Computed values

According to r²SCAN+rVV10//rev-vdW-DF2, CH2CH2OH adsorbed on Ru(0001) precovered with 2.9 PF3 per nm² (1.02 nm² cell) (remark: the same calculation in rev-vdW-DF2 missed its lab check on clean surfaces) has a formation energy w.r.t. CH4(g) + H2O(g) + H2(g) of 1.06 eV and an adsorption energy relative to that on the clean surface (positive = destabilized) of -0.12 eV.
According to optB88-vdW//rev-vdW-DF2, CCHCHCHC on aluminum-terminated D0₂₃-structured ZrAl3(110) (remark: the same calculation in rev-vdW-DF2 missed its lab check) has a formation energy referenced to gas-phase CH4 and H2 of 6.16 eV.
According to r²SCAN, an In vacancy near the interface of HfO2 on In-terminated InAs(001) (6.7 Å into the InAs from interface 2, the lower cation-terminated (001) face of InAs against HfO2, at a site bonded to 4 As, Fermi level at the VBM of InAs, against tetragonal In) (remark: one site in one model; not checked against measurements) has a formation energy of the -2 charge state of 3.80 eV and a formation energy of the -3 charge state of 4.21 eV.
According to r²SCAN, V_Ge near the interface of SiO2 on strain-relaxed Si0.25Ge0.75(001) (interface 2, 4.7 Å on the Si0.25Ge0.75 side, 3 Ge + 1 Si coordination at the site, E_F = E_V of Si0.25Ge0.75, vs. Ge) (remark: one site in one model; includes a wider rearrangement of the stack; not checked against measurements) has a formation energy of the 0 charge state of 3.09 eV.
According to r²SCAN, Ga on Si's site near the interface of SiO2 on the polar faces of GaN (2.0 Å into the amorphous SiO2 from interface 2, the N face, (000-1), of GaN against SiO2, at a site bonded to 1 N + 3 O, Fermi level at the VBM of GaN, against α-Ga and Si) (remark: one site in one model; not checked against measurements) has a formation energy of the +1 charge state of 4.42 eV, a formation energy of the 0 charge state of 4.05 eV and a formation energy of the -1 charge state of 4.68 eV.
According to r²SCAN, interstitial O near the interface of HfO2 on GaN(0001) (3.3 Å into the GaN from interface 1, the Ga face, (0001), of GaN against HfO2, bonded to 4 Ga at charge +2, bonded to 2 Ga + 1 N at charge 0, Fermi level at the VBM of GaN, against O2 molecules) (remark: one site in one model; includes a wider rearrangement of the stack; the defect moves or rebonds away from this site; not checked against measurements) has a formation energy of the +2 charge state of -0.26 eV and a formation energy of the +1 charge state of 0.66 eV.
At the r²SCAN+rVV10//rev-vdW-DF2 level, CCO on O-precovered Mo(321) (18.9 O/nm²) (surface cell area 1.11 nm²) (remark: the same calculation in rev-vdW-DF2 missed its lab check on clean surfaces; the surface itself rearranges; the layer rearranges into a lower form than its reference; an adsorbed state may be short-lived; may include a further rebuilding of the surface) shows a formation energy w.r.t. CH4(g) + H2O(g) + H2(g) of 5.11 eV and an adsorption energy relative to that on the clean surface (positive = destabilized) of 3.42 eV.
According to HISS, In_Hf defect near the interface between amorphous HfO2 and the amorphous InGaZnO4 beneath it (5.7 Å from interface 1 into the amorphous HfO2 layer, 7 O neighbours, Fermi level at the valence-band maximum of amorphous InGaZnO4, elemental references tetragonal In and hcp Hf) (remark: one site in one model; a hybrid's energy for a metal is a doubtful reference; not checked against measurements) has a formation energy of the 0 charge state of 8.09 eV and a formation energy of the -1 charge state of 9.69 eV.
At the RPBE//rev-vdW-DF2 level, CH2CNCH2 on the (001) face of Al/Cu-terminated η2-CuAl in the b < c < a setting (remark: the same calculation in rev-vdW-DF2 missed its lab check) shows a formation energy w.r.t. CH4(g) + NH3(g) + H2(g) of 4.41 eV.
At the r²SCAN level, interstitial H near the SiO2/Si(001) interface under 1.5% biaxial compressive strain (1.4 Å into the amorphous SiO2 from interface 1, bonded to 1 Si at charge +1, bonded to 1 O at charge -1, Fermi level at the VBM of Si, against H2 molecules) (remark: one site in one model; its rebonding leaves an atom further out short of a bond; the H stays a proton, with its electrons on the stack's own atoms; not checked against measurements) shows a formation energy of the 0 charge state of 0.82 eV and a formation energy of the -1 charge state of 1.67 eV.
According to HISS, the O interstitial near the amorphous HfO2/monolayer MoS2 interface (0.4 Å into the monolayer MoS2 from interface 1, bonded to 3 Hf at charge +1, bonded to 3 Hf at charge -2, Fermi level at the VBM of monolayer MoS2, against O2 molecules) (remark: one site in one model; includes a wider rearrangement of the stack; the defect moves or rebonds away from this site; not converged with the cell's size; not checked against measurements) has a formation energy of the 0 charge state of -0.64 eV.
At the optB88-vdW//rev-vdW-DF2 level, OH/Si-terminated NiSi2(111) with an O precoverage of 10.4 nm⁻² (surface cell area 1.15 nm²) (remark: the same calculation in rev-vdW-DF2 missed its lab check on clean surfaces; the surface itself rearranges; the layer rearranges into a lower form than its reference; may include a further rebuilding of the surface) shows a formation energy referenced to gas-phase H2O and H2 of -1.36 eV and an adsorption energy relative to that on the clean surface (positive = destabilized) of -0.16 eV.
According to r²SCAN, N_O defect near the interface between amorphous SiO2 and the amorphous InGaZnO4 beneath it (2.5 Å into the amorphous InGaZnO4 from interface 1, at a site bonded to 1 Ga + 1 In + 1 Zn, Fermi level at the VBM of amorphous InGaZnO4, against N2 molecules and O2 molecules) (remark: one site in one model; includes a wider rearrangement of the stack; not converged with the cell's size; an unsure charge correction; its depth differs with its charge; not checked against measurements) has a formation energy of the +5 charge state of 0.46 eV.
At the HSE level, a vacant Al site close to the coherent, pseudomorphic Al0.25Ga0.75N/GaN(0001) interface (1.6 Å into the Al0.25Ga0.75N from interface 1, the Ga face, (0001), of GaN against Al0.25Ga0.75N, at a site bonded to 4 N, Fermi level at the VBM of GaN, against fcc Al) (remark: one site in one model; the defect moves or rebonds away from this site; a hybrid's energy for a metal is a doubtful reference; not checked against measurements) shows a formation energy of the +4 charge state of 7.00 eV, a formation energy of the +3 charge state of 7.03 eV and a formation energy of the +2 charge state of 7.99 eV.
At the HISS level, interstitial F in amorphous In-Zn oxide (In:Zn = 2:1) (at a site where it rests at charge -1 as a fluoride ion, with F bonded to Zn at 2.07 Å, In at 2.12 Å, Zn at 2.49 Å, Fermi level at the conduction band minimum, against ½F2) (remark: a learned potential made the glass; not checked against measurements; one site in one model; includes a lasting rearrangement of the glass) shows an energy required to form the defect in charge state -1 of -3.69 eV.
According to rev-vdW-DF2, CH2 on Ir(111) in the presence of preadsorbed EtCp (1.9 ligands/nm²) (surface cell area 1.61 nm²) (remark: this method missed its lab check on clean surfaces; an adsorbed state may be short-lived) has a formation energy referenced to gas-phase CH4 and H2 of 0.75 eV.
According to r²SCAN+rVV10//rev-vdW-DF2, SiH2F on the Ni/Si-terminated NiSi(010) surface (b < a < c setting) (remark: the same calculation in rev-vdW-DF2 missed its lab check; a bond is so stretched that an adsorbate may be little more than its pieces; some starts fell apart, so it may be short-lived) has a formation energy w.r.t. HF(g) + SiH4(g) + H2(g) of -2.49 eV.
At the HISS level, interstitial H in a non-crystalline In-Mg-Zn mixed oxide (In:Mg:Zn = 3:1:2 by moles of metal) (site average, E_F at the conduction-band edge, referenced to ½H2) (remark: a learned potential made the glass; not checked against measurements; some of its traps are shallow in r2SCAN, and may ionise in a larger cell) shows an energy required to form the defect in charge state -1 of 0.33 eV.
At the HSE06+D3(BJ) level, an O vacancy near the interface of an amorphous Al2O3 layer on a WSe2 monolayer (within amorphous Al2O3 at 4.3 Å from interface 2, bonded neighbors of site: 3 Al, E_F − E_V(monolayer WSe2) = 0, vs. molecular O2) (remark: one site in one model; not checked against measurements) shows a formation energy of the +1 charge state of 5.01 eV and a formation energy of the 0 charge state of 6.27 eV.
At the r²SCAN+rVV10//rev-vdW-DF2 level, CHCHNH2 on the Co/Si-terminated (110) surface of CoSi2 (remark: the same calculation in rev-vdW-DF2 missed its lab check) shows a formation energy w.r.t. CH4(g) + NH3(g) + H2(g) of 1.62 eV.
At the HSE06 (relaxed in HSE06) level, interstitial O in a non-crystalline In-Ga-Zn mixed oxide (In:Ga:Zn = 4:2:3 by moles of metal) (at a site where it rests at charge 0 as a peroxide ion, with O bonded to Ga at 1.96 Å, Zn at 2.07 Å, and O bonded to Zn at 2.19 Å, In at 2.29 Å, In at 2.37 Å, Fermi level at the conduction band minimum, against ½O2) (remark: a learned potential made the glass; not checked against measurements, and a related check on crystals missed; one site in one model) shows an energy required to form the defect in charge state -2 of -0.18 eV.
According to RPBE//rev-vdW-DF2, SiH2Cl adsorbed on Si-terminated IrSi(011) (axes b < a < c) with 7.6 Si per nm² adsorbed beforehand (surface cell area 1.57 nm²) (remark: the same calculation in rev-vdW-DF2 missed its lab check on clean surfaces) has a formation energy w.r.t. SiH4(g) + HCl(g) + H2(g) of -1.06 eV and an adsorption energy relative to that on the clean surface (positive = destabilized) of 0.59 eV.
At the HSE level, N_O defect near the interface between amorphous HfO2 and the amorphous InGaZn4O7 beneath it (4.0 Å into the amorphous InGaZn4O7 from interface 2, at a site bonded to 1 Ga + 2 Zn, Fermi level at the VBM of amorphous InGaZn4O7, against N2 molecules and O2 molecules) (remark: one site in one model; includes a wider rearrangement of the stack; not converged with the cell's size; an unsure charge correction; not checked against measurements) shows a formation energy of the +5 charge state of -4.73 eV.
According to RPBE//rev-vdW-DF2, Ti(CH3CH(CH2)O)(CH3CH(CH3)O)3 adsorbed on Si/Ti-terminated Ti5Si3(0001) (remark: the same calculation in rev-vdW-DF2 missed its lab check; the program warned about an electronic state) has a formation energy relative to Ti(s), CH4(g), H2O(g) and H2(g) of 6.45 eV.